rev-vdW-DF2//r²SCAN+rVV10 gives the reaction F* + Hf(MeCp)2Me(OMe) → Me* + Hf(MeCp)2F(OMe) (Hf(MeCp)2Me(OMe) = methoxo(methyl)bis(methylcyclopentadienyl)hafnium) on amorphous SiO2 with 4.1 F per nm² (1.45 nm² cell) (remark: r2SCAN+rVV10 missed its lab check on barriers; a lower path may exist; one patch of a glass that a learned potential made; the adsorbed molecule has a nearly broken bond; the slab has a lower form) a barrier height measured from the adsorbed state of 1.12 eV.
transition-state theory on optB88-vdW//r²SCAN+rVV10 gives the reaction [C6H5N]H* + Ru(EtCp)2 → [C6H5N]Ru(EtCp)* + EtCpH (Ru(EtCp)2 = bis(ethylcyclopentadienyl)ruthenium) at a full inhibitor layer of aniline (bound by aniline → C6H6N* + H*; 2.7 per nm²) on NiSi(010) without adsorbates, in the Pnma convention that takes b as the shortest axis (1.13 nm² supercell, gas pressure 10 Pa) (remark: not checked against measurements; from a constrained structure, not a true saddle; other bonds change too; the slab has a lower form; with estimated vibrations) a log10 of the first-order rate constant for reaction of the adsorbed species, in s⁻¹, at 250 °C of -20.3.
transition-state theory on HSE06-D3(BJ)//r²SCAN+rVV10 predicts that the reaction O-[C4H12NSi]* + Mo(NtBu)2(NMe2)2 → O-Mo(NtBu)2(NMe2)* + [C4H12NSi]NMe2 (Mo(NtBu)2(NMe2)2 = bis(tert-butylimido)bis(dimethylamido)molybdenum) at a full inhibitor layer of bis(dimethylamino)dimethylsilane (bound by SiMe2(NMe2)2 + H* → SiC4H12N* + C2H7N; 1.8 per nm²), less one molecule per cell, on amorphous Al$_{2}$O$_{3}$ surface bearing 7.2 OH groups per nm² (1.11 nm² supercell, gas pressure 10 Pa) (remark: not checked against measurements; an unconfirmed saddle; crowded by its periodic images; one patch of a glass that a learned potential made; other bonds change too; the slab has a lower form; with estimated vibrations) has a log10 of the first-order rate constant for reaction of the adsorbed species, in s⁻¹, at 250 °C of -7.9.
r²SCAN+rVV10 predicts that triethylaluminium adsorbed on a full inhibitor layer of butanethiol (bound by BuSH → C4H9S* + ½ H2; 5.7 per nm²), less one molecule per cell, on clean Ru(0001) surface (1.57 nm² supercell) (remark: not checked against measurements) has a ΔE$_{ads}$ for the molecularly adsorbed state (negative = stable) of -0.57 eV.
rev-vdW-DF2//r²SCAN+rVV10 predicts that the reaction [C2H3O2]* + Ta(NMe2)5 → NMe2* + [C2H3O2]Ta(NMe2)4* (Ta(NMe2)5 = pentakis(dimethylamido)tantalum) at a full inhibitor layer of acetic acid (bound by AcOH → C2H3O2* + ½ H2; 5.2 per nm²) on clean distorted cubic-phase TaN(100) (1.54 nm² supercell) (remark: not checked against measurements; a structure isn't fully relaxed; from a constrained structure, not a true saddle; its electronic state is in doubt; the ideal slab's distortion is peculiar to this cell) has a barrier height measured from the adsorbed state of 4.42 eV.
r²SCAN+rVV10 predicts that the reaction Mo(MeCp)(CO)2(NO) → O* + C8H7MoNO2* (Mo(MeCp)(CO)2(NO) = dicarbonyl(methylcyclopentadienyl)(nitrosyl)molybdenum) at a full inhibitor layer of butanethiol (bound by BuSH → C4H9S* + ½ H2; 6.1 per nm²), less one molecule per cell, on bare W(110) (1.48 nm² cell) (remark: not checked against measurements; a spectator ligand has slipped on or left its metal; the inhibitors move aside, over an unknown barrier; the reference layer relaxed to a lower form) has an E(adsorbed products) − E(separated reactants) of -2.70 eV.
transition-state theory on rev-vdW-DF2//r²SCAN+rVV10 gives MoCl5 adsorbed on a full inhibitor layer of (dimethylamino)trimethylsilane (bound by SiMe3(NMe2) + H* → SiC3H9* + C2H7N; 3.1 per nm²), less one molecule per cell, on hydroxylated m-HfO$_{2}$($\bar{1}$11) (2.3 terminal OH/nm², 2.3 bridging OH/nm²) (1.31 nm² supercell) (remark: not checked against measurements; the reference layer relaxed to a lower form; with estimated vibrations) an Arrhenius E$_{a}$ for molecular desorption at 400 °C of 0.88 eV, a log10(k$_{des}$/s⁻¹) for molecular desorption at 250 °C of 10.7 and a log10(k$_{des}$/s⁻¹) for molecular desorption at 400 °C of 12.6.
transition-state theory on r²SCAN+rVV10 predicts that the reaction Hf(NMe2)4 → Hf(NMe2)3* + NMe2* (Hf(NMe2)4 = tetrakis(dimethylamido)hafnium) at a full inhibitor layer of butanethiol (bound by BuSH → C4H9S* + ½ H2; 5.9 per nm²) on bare Cu(100) (1.01 nm² cell, gas at 10 Pa) (remark: not checked against measurements; a surface atom is drawn up, over an unknown barrier; from a constrained structure, not a true saddle; its electronic state is in doubt; with estimated vibrations) has a log₁₀ of the Arrhenius prefactor for the surface reaction starting from the adsorbed state, in s⁻¹, at 250 °C of 9.9 and a log10 of the first-order rate constant for reaction of the adsorbed species, in s⁻¹, at 250 °C of -30.7.
transition-state theory on HSE06-D3(BJ)//r²SCAN+rVV10 gives the reaction [C2H5O]* + Ru(tmm)(CO)3 → [C2H5O]Ru(tmm)(CO)2* + CO (Ru(tmm)(CO)3 = tricarbonyl(trimethylenemethane)ruthenium) at a full inhibitor layer of ethanol (bound by EtOH + OH* → C2H5O* + H2O; 4.5 per nm²) on hydroxylated monoclinic ZrO2(-111), with 4.5 bridging OH per nm² (1.33 nm² cell, gas at 10 Pa) (remark: not checked against measurements; an unconfirmed saddle; with estimated vibrations) an Arrhenius E$_{a}$ of the reaction from the adsorbed state at 250 °C of 2.31 eV, a log10 of the first-order rate constant for reaction of the adsorbed species, in s⁻¹, at 250 °C of -9.2, a log10 of the rate constant of the reverse reaction in s⁻¹ at 250 °C of 9.1 and a log10 of the reactive uptake coefficient at 250 °C of -21.9.
optB88-vdW//r²SCAN+rVV10 gives the reaction [C5H7O2]* + Ru(EtCp)(NC4H4) → EtCp* + [C5H7O2]Ru(NC4H4)* (Ru(EtCp)(NC4H4) = (ethylcyclopentadienyl)(pyrrolyl)ruthenium) at a full inhibitor layer of acetylacetone (enol) (bound by Hacac → C5H7O2* + ½ H2; 3.4 per nm²) on TiN(100) (clean surface) (1.78 nm² supercell) (remark: not checked against measurements; from a constrained structure, not a true saddle; its electronic state is in doubt) an energy of the transition state with respect to the separated reactants of 6.10 eV and a barrier height measured from the adsorbed state of 6.82 eV.
transition-state theory on r²SCAN+rVV10 (no better than guessing on published processes) gives the initial uptake of (2,4-dimethylpentadienyl)(ethylcyclopentadienyl)ruthenium with no inhibitor on pair of bare Ru(0001) and, as its reference, amorphous TiO$_{2}$ with 4.1 OH/nm² (p$_{precursor}$ = 10 Pa) (remark: this method missed its lab check on sticking probabilities; first steps on ideal surfaces, not a film's selectivity; one patch of a glass that a learned potential made; the limits are for a further step that takes 1 s or no time; this approach missed its lab check on selectivity; uptake on Ru(0001) may be too high; uptake on TiO2 is rough) an upper bound of log_10(r_Ru(0001)/r_TiO$_{2}$), r = uptake rate, at 150 °C of 1.8.
optB88-vdW//r²SCAN+rVV10 gives the reaction MoCl5 → MoCl4* + Cl* at a full inhibitor layer of (dimethylamino)trimethylsilane (bound by SiMe3(NMe2) + H* → SiC3H9* + C2H7N; 2.8 per nm²) on hydroxylated (0001) face of hexagonal wurtzite ZnO with OH in bridging positions at 5.6 groups per nm² (1.44 nm² supercell) (remark: not checked against measurements; the polar slab has an unscreened field; the top may be a constrained point on the way into the layer) an energy of the transition state with respect to the separated reactants of 0.24 eV and an inhibitor-induced shift in transition-state energy (inhibited minus uninhibited surface, each at its best site) of 4.22 eV.
transition-state theory on rev-vdW-DF2//r²SCAN+rVV10 predicts that the reaction CCTBA → C12H9Co2O6* + H* (by C-H scission; CCTBA = dicobalt hexacarbonyl tert-butylacetylene) on clean Co(0001) surface (1.47 nm² supercell, gas pressure 10 Pa) (remark: this method missed its lab check on sticking probabilities; with estimated vibrations) has an Arrhenius E$_{a}$ of the reaction from the adsorbed state at 250 °C of 0.17 eV, a log10 of the first-order rate constant for reaction of the adsorbed species, in s⁻¹, at 250 °C of 11.4, a log10 of the rate constant of the reverse reaction in s⁻¹ at 250 °C of 5.7 and a log10 of the reactive uptake coefficient at 250 °C of 0.0.
transition-state theory on HSE06-D3(BJ)//r²SCAN+rVV10 predicts that MoCl5 adsorbed on a full inhibitor layer of (dimethylamino)trimethylsilane (bound by SiMe3(NMe2) + H* → SiC3H9* + C2H7N; 3.3 per nm²) on OH/H-terminated Si$_{0.5}$Ge$_{0.5}$(100) (Si-OH and Ge-H on every dimer, alternating from side to side along the row) (1.22 nm² supercell) (remark: not checked against measurements; its electronic state is in doubt; one random arrangement of the alloy; with estimated vibrations) has an Arrhenius E$_{a}$ for molecular desorption at 400 °C of 0.54 eV, a log10(k$_{des}$/s⁻¹) for molecular desorption at 250 °C of 11.3, a log10(k$_{des}$/s⁻¹) for molecular desorption at 400 °C of 12.5 and a log10(k$_{des}$/s⁻¹) for molecular desorption at 550 °C of 13.2.
rev-vdW-DF2//r²SCAN+rVV10 gives the reaction Mo(MeCp)(CO)2(NO) → Mo(CO)2(NO)* + MeCp* (Mo(MeCp)(CO)2(NO) = dicarbonyl(methylcyclopentadienyl)(nitrosyl)molybdenum) on model native oxide of W: a-WO$_{3}$, 4.1 OH nm⁻² (1.46 nm² supercell) (remark: r2SCAN+rVV10 missed its lab check on barriers; from a constrained structure, not a true saddle; one patch of a glass that a learned potential made) a barrier height measured from the adsorbed state of 1.48 eV and an energy of the transition state with respect to the separated reactants of 0.73 eV.
rev-vdW-DF2//r²SCAN+rVV10 predicts that an inhibitor layer of aniline (bound by aniline → C6H6N* + ½ H2) on clean Ta(110) surface (1.23 nm² supercell) (remark: r2SCAN+rVV10 missed its lab check on layers' densities and losses) has a ΔE$_{rxn}$ per added molecule, 0 → 0.8 nm⁻² of -3.45 eV.
r²SCAN+rVV10 predicts that the reaction MoCl5 → MoCl4* + Cl* at a full inhibitor layer of octylphosphonic acid (bound by OctPO3H2 → PC8H18O3* + ½ H2; 5.9 per nm²) on clean Mo(110) surface (1.54 nm² supercell) (remark: not checked against measurements; from a constrained structure, not a true saddle; the adsorbed precursor is ionized, so this holds only at about one per cell) has a barrier height measured from the adsorbed state of 8.04 eV.
transition-state theory on rev-vdW-DF2//r²SCAN+rVV10 predicts that the reaction RuCp2 → Ru(C5H5)* + C5H5* (opening one of the surface's Si-Si bonds; RuCp2 = bis(cyclopentadienyl)ruthenium) on H-passivated Si(110) with a single H bonded to every outermost Si atom (1.25 nm² supercell, gas pressure 10 Pa) (remark: this method missed its lab check on sticking probabilities; from a constrained structure, not a true saddle; the product isn't quite the equation's; with estimated vibrations) has a log10 of the site-normalized net reaction rate in s⁻¹ at 150 °C, with competing channels neglected of -32.2, a log10 of the site-normalized net reaction rate in s⁻¹ at 250 °C, with competing channels neglected of -25.9, a log10 of the site-normalized net reaction rate in s⁻¹ at 350 °C, with competing channels neglected of -21.5 and a log10 of the site-normalized net reaction rate in s⁻¹ at 450 °C, with competing channels neglected of -18.4.
r²SCAN+rVV10 predicts that the reaction HfCp(NMe2)3 → Hf(NMe2)3* + C5H5* (HfCp(NMe2)3 = (cyclopentadienyl)tris(dimethylamido)hafnium) on bare Ir(111) (1.02 nm² cell) (remark: this method missed its lab check on barriers; crowded by its periodic images; the adsorbed molecule has a nearly broken bond) has a barrier height measured from the adsorbed state of 1.95 eV.
optB88-vdW//r²SCAN+rVV10 predicts that the reaction [C2H5O]* + HfCl4 → Cl* + [C2H5O]HfCl3 at a full inhibitor layer of ethanol (bound by EtOH + OH* → C2H5O* + H2O; 5.6 per nm²), less one molecule per cell, on model native oxide of Cu: Cu$_{2}$O(100), bridging OH coverage 5.6 per nm² (1.43 nm² supercell) (remark: not checked against measurements; from a constrained structure, not a true saddle; the top may be a constrained point on the way into the layer) has an energy of the transition state with respect to the separated reactants of -0.04 eV.
transition-state theory on r²SCAN+rVV10 gives the reaction Hf(NMe2)4 → C8H23HfN4* + H* (by C-H scission; Hf(NMe2)4 = tetrakis(dimethylamido)hafnium) at a full inhibitor layer of butanethiol (bound by BuSH → C4H9S* + H*; 3.6 per nm²), less one molecule per cell, on clean (111) face of CoSi$_{2}$ exposing a Si-Co-Si triple layer (1.10 nm² supercell, gas pressure 10 Pa) (remark: not checked against measurements; other bonds change too; with estimated vibrations) a log10 of the rate constant of the reverse reaction in s⁻¹ at 250 °C of 7.4.
r²SCAN+rVV10 predicts that the reaction C4H9S* + H2 → BuSH + H* at a full inhibitor layer of butanethiol (bound by BuSH + OH* → C4H9S* + H2O; 3.8 per nm²) on model ruthenium native oxide, disordered RuO$_{2}$ on Ru(0001), OH density 3.8 per nm² (1.57 nm² supercell) (remark: this method missed its lab check on layers' densities and losses; one patch of a glass that a learned potential made; other bonds change too) has a ΔE$_{r}$ for non-interacting reactants going to non-interacting products of 1.58 eV.
transition-state theory on r²SCAN+rVV10 gives the reaction C4H11O3Si* + H2 → Si(nBu)(OH)3 + H* at a full inhibitor layer of butyltrihydroxysilane (bound by Si(nBu)(OH)3 + NH2* → SiC4H11O3* + NH3; 3.4 per nm²) on amorphous Si$_{3}$N$_{4}$ with surface densities of 4.3 NH$_{2}$ and 4.3 NH per nm² (1.16 nm² supercell, gas pressure 10 Pa) (remark: this method missed its lab check on layers' densities and losses; its edge-sharing tetrahedra may be unusually reactive; one patch of a glass that a learned potential made; the slab has a lower form) a log10[k$_{des}$(product) (s⁻¹)] at 250 °C of 9.5 and a log10 of the reactive uptake coefficient at 250 °C of -30.4.
ωB97M-V//r²SCAN+rVV10 gives tricarbonyl(trimethylenemethane)ruthenium adsorbed on a full inhibitor layer of butylphosphonic acid (bound by BuPO3H2 + OH* → PC4H10O3* + H2O; 4.7 per nm²) on amorphous Ta$_{2}$O$_{5}$ surface bearing 4.7 OH groups per nm² (1.27 nm² supercell) (remark: not checked against measurements; one patch of a glass that a learned potential made; the slab has a lower form) a ΔE$_{ads}$ for the molecularly adsorbed state (negative = stable) of -0.63 eV.